{"compound": "Hg5STe4", "space_group": "R3m", "method": "r²SCAN+rVV10", "shear modulus [GPa]": 12, "Young's modulus [GPa]": 33}
{"compound": "(110)-oriented Ag2GeHgS2Te2 surface", "space_group": "C2", "method": "r²SCAN", "remark": "perhaps lowered by a distortion", "surface energy [J/m²]": 0.27}
{"compound": "(11-20)-oriented GaLuO3 surface", "space_group": "P6_3cm", "method": "band alignment in G0W0 (on r²SCAN's bands)", "ionisation energy by G0W0 at the most stable face [eV]": 7.90, "electron affinity by G0W0 [eV]": 2.65}
{"compound": "Ho5ZnIn4", "space_group": "P4/mmm", "system": "(215) surface", "method": "r²SCAN", "surface energy [J/m²]": 1.12}